First-principles data

TiAgF₆ (space group P-1, #2), under biaxial strain of +1.5% in the (001) plane; HISS; lowest q = 0 optical phonon frequency ν_opt (minus sign if imaginary): 29.95 1/cm
FeIr2Cd3 (space group P4/mmm), on the lattice of FeIr2Al3; BEEF-vdW (remark: without LO-TO splitting); maximum zone-center phonon frequency (no LO-TO splitting): 333 1/cm